{"compound": "FeHfLiO6Ti", "space_group": "No. 146", "method": "MACE-MPA-0 (machine-learned potential)", "C44 [GPa]": 44.07, "highest Γ-point phonon frequency of the simulation cell [cm⁻¹]": 692.9, "mixing energy relative to LiFeTi2O6 and LiFeHf2O6 in the R3 structure [meV/atom]": 7.764, "ν (Hill average)": 0.299, "polycrystalline longitudinal elastic wave velocity vl [km s⁻¹]": 5.767, "transverse wave speed cT in a polycrystalline solid [km s⁻¹]": 3.089}
{"compound": "GaO2SbSe", "space_group": "No. 99", "method": "PBEsol", "C44 [GPa]": 2.67, "ν (Hill average)": 0.401}
{"compound": "KInF3", "space_group": "R-3", "method": "r2SCAN", "C44 [GPa]": 6.21, "ν (Hill average)": 0.390, "polycrystalline longitudinal elastic wave velocity vl [km s⁻¹]": 3.481, "transverse wave speed cT in a polycrystalline solid [km s⁻¹]": 1.481, "Debye temperature ΘD from the average sound velocity [K]": 188.6}
{"compound": "S", "space_group": "No. 154", "method": "r2SCAN+D3(BJ)", "C44 [GPa]": 8.74, "ν (Hill average)": 0.280, "polycrystalline longitudinal elastic wave velocity vl [km s⁻¹]": 3.611, "transverse wave speed cT in a polycrystalline solid [km s⁻¹]": 1.997, "Debye temperature ΘD from the average sound velocity [K]": 226.6, "lab value": "S (amorphous, glassy): Poisson's ratio = 0.379 (273 K); S (α, orthorhombic, Fddd): Debye temperature = 527 K (298 K)"}
{"compound": "Sr3RhIn3Sn2", "space_group": "P-62m", "method": "SevenNet-l3i5 (machine-learned potential)", "C44 [GPa]": 19.76, "ν (Hill average)": 0.351, "polycrystalline longitudinal elastic wave velocity vl [km s⁻¹]": 2.908, "transverse wave speed cT in a polycrystalline solid [km s⁻¹]": 1.393, "Debye temperature ΘD from the average sound velocity [K]": 152.9}
{"compound": "GeSrZn", "space_group": "No. 187", "method": "PET-OMat-S (machine-learned potential)", "C44 [GPa]": 24.45, "ν (Hill average)": 0.205, "polycrystalline longitudinal elastic wave velocity vl [km s⁻¹]": 4.163, "transverse wave speed cT in a polycrystalline solid [km s⁻¹]": 2.536, "Debye temperature ΘD from the average sound velocity [K]": 284.1}
{"compound": "Au2SbSr2", "space_group": "No. 127", "method": "PET-MAD-S 1.6 (machine-learned potential)", "C44 [GPa]": 21.66, "highest Γ-point phonon frequency of the simulation cell [cm⁻¹]": 148.2, "ν (Hill average)": 0.348, "polycrystalline longitudinal elastic wave velocity vl [km s⁻¹]": 2.853, "transverse wave speed cT in a polycrystalline solid [km s⁻¹]": 1.376, "Debye temperature ΘD from the average sound velocity [K]": 152.1}
{"compound": "Au5Cu3", "space_group": "No. 123", "method": "MACE-MPA-0 (machine-learned potential)", "C44 [GPa]": 44.71, "ν (Hill average)": 0.400, "polycrystalline longitudinal elastic wave velocity vl [km s⁻¹]": 3.314, "transverse wave speed cT in a polycrystalline solid [km s⁻¹]": 1.351, "Debye temperature ΘD from the average sound velocity [K]": 181.2}
{"compound": "CuRhSi2Zr", "space_group": "No. 119", "method": "PET-MAD-S 1.6 (machine-learned potential)", "C44 [GPa]": 81.13, "ν (Hill average)": 0.326, "polycrystalline longitudinal elastic wave velocity vl [km s⁻¹]": 6.084, "transverse wave speed cT in a polycrystalline solid [km s⁻¹]": 3.094, "Debye temperature ΘD from the average sound velocity [K]": 421.5}
{"compound": "BaP2Zr", "space_group": "No. 166", "method": "PET-OMAD-S (machine-learned potential)", "C44 [GPa]": 59.94, "ν (Hill average)": 0.262, "polycrystalline longitudinal elastic wave velocity vl [km s⁻¹]": 5.113, "transverse wave speed cT in a polycrystalline solid [km s⁻¹]": 2.903, "Debye temperature ΘD from the average sound velocity [K]": 332.7}
{"compound": "Rb2PBr5", "space_group": "I4mm", "method": "PET-OMat-S (machine-learned potential)", "C44 [GPa]": 5.19, "ν (Hill average)": 0.273, "polycrystalline longitudinal elastic wave velocity vl [km s⁻¹]": 2.178, "transverse wave speed cT in a polycrystalline solid [km s⁻¹]": 1.217, "Debye temperature ΘD from the average sound velocity [K]": 119.8}
{"compound": "HfZnZr4", "space_group": "No. 123", "method": "MACE-MPA-0 (machine-learned potential)", "C44 [GPa]": 57.19, "ν (Hill average)": 0.362, "polycrystalline longitudinal elastic wave velocity vl [km s⁻¹]": 4.121, "transverse wave speed cT in a polycrystalline solid [km s⁻¹]": 1.919, "Debye temperature ΘD from the average sound velocity [K]": 231.0}
{"compound": "Ge2Pd6Sc", "space_group": "No. 189", "method": "PET-OMAD-S (machine-learned potential)", "C44 [GPa]": 64.07, "ν (Hill average)": 0.365, "polycrystalline longitudinal elastic wave velocity vl [km s⁻¹]": 4.612, "transverse wave speed cT in a polycrystalline solid [km s⁻¹]": 2.125, "Debye temperature ΘD from the average sound velocity [K]": 288.6}
{"compound": "ordered Mg2RhSn0.5Ge0.5", "space_group": "No. 187", "method": "PET-OMat-S (machine-learned potential)", "C44 [GPa]": 38.97, "ν (Hill average)": 0.296, "polycrystalline longitudinal elastic wave velocity vl [km s⁻¹]": 5.033, "transverse wave speed cT in a polycrystalline solid [km s⁻¹]": 2.707, "Debye temperature ΘD from the average sound velocity [K]": 339.5}
{"compound": "NaCrSe2", "space_group": "R3m", "method": "PBEsol", "C44 [GPa]": 16.87, "highest spin moment of any atom [Bohr magnetons]": 2.942, "ν (Hill average)": 0.290, "polycrystalline longitudinal elastic wave velocity vl [km s⁻¹]": 4.284, "transverse wave speed cT in a polycrystalline solid [km s⁻¹]": 2.329, "Debye temperature ΘD from the average sound velocity [K]": 283.2, "lab value": "NaCrSe2 (R-3m): ordered moment = 2.36 μB (for Cr, powder neutron diffraction)"}
{"compound": "CoGeLaN", "space_group": "No. 129", "method": "MACE-MPA-0 (machine-learned potential)", "C44 [GPa]": 62.48, "ν (Hill average)": 0.305, "polycrystalline longitudinal elastic wave velocity vl [km s⁻¹]": 4.996, "transverse wave speed cT in a polycrystalline solid [km s⁻¹]": 2.644, "Debye temperature ΘD from the average sound velocity [K]": 349.6}
{"compound": "AgCuIn2Te4", "space_group": "No. 121", "method": "PET-OMat-S (machine-learned potential)", "C44 [GPa]": 22.21, "ν (Hill average)": 0.329, "polycrystalline longitudinal elastic wave velocity vl [km s⁻¹]": 3.245, "transverse wave speed cT in a polycrystalline solid [km s⁻¹]": 1.639, "Debye temperature ΘD from the average sound velocity [K]": 170.5}
{"compound": "AsO8VY2", "space_group": "No. 119", "method": "r2SCAN", "C44 [GPa]": 57.66, "ν (Hill average)": 0.323, "polycrystalline longitudinal elastic wave velocity vl [km s⁻¹]": 6.921, "transverse wave speed cT in a polycrystalline solid [km s⁻¹]": 3.537, "Debye temperature ΘD from the average sound velocity [K]": 498.5}
{"compound": "chalcopyrite AgInS2", "method": "PET-MAD-S 1.6 (machine-learned potential)", "C44 [GPa]": 13.48, "ν (Hill average)": 0.410, "polycrystalline longitudinal elastic wave velocity vl [km s⁻¹]": 3.762, "transverse wave speed cT in a polycrystalline solid [km s⁻¹]": 1.472, "Debye temperature ΘD from the average sound velocity [K]": 170.8, "lab value": "Debye temperature = 201 K (chalcopyrite)"}
{"compound": "PtRh8", "space_group": "No. 139", "method": "SevenNet-0 (machine-learned potential)", "C44 [GPa]": 95.11, "ν (Hill average)": 0.387, "polycrystalline longitudinal elastic wave velocity vl [km s⁻¹]": 5.181, "transverse wave speed cT in a polycrystalline solid [km s⁻¹]": 2.227, "Debye temperature ΘD from the average sound velocity [K]": 307.9}
{"compound": "Cl3KMn", "space_group": "No. 127", "method": "PET-OMat-S (machine-learned potential)", "remark": "not the ground state", "C44 [GPa]": 15.69, "ν (Hill average)": 0.304, "polycrystalline longitudinal elastic wave velocity vl [km s⁻¹]": 4.436, "transverse wave speed cT in a polycrystalline solid [km s⁻¹]": 2.352, "Debye temperature ΘD from the average sound velocity [K]": 266.1}
{"compound": "Ca8AuBi5", "space_group": "I-4", "method": "MACE-MPA-0+D3(BJ) (machine-learned potential)", "C44 [GPa]": 9.51, "ν (Hill average)": 0.325}
{"compound": "AlCaGa2Pd4", "space_group": "No. 166", "method": "PET-MAD-S 1.6 (machine-learned potential)", "C44 [GPa]": 32.26, "ν (Hill average)": 0.322, "polycrystalline longitudinal elastic wave velocity vl [km s⁻¹]": 4.136, "transverse wave speed cT in a polycrystalline solid [km s⁻¹]": 2.120, "Debye temperature ΘD from the average sound velocity [K]": 275.3}
{"compound": "Co3Mn2Ni3", "space_group": "No. 99", "method": "PET-OMat-S (machine-learned potential)", "C44 [GPa]": 128.6, "ν (Hill average)": 0.198}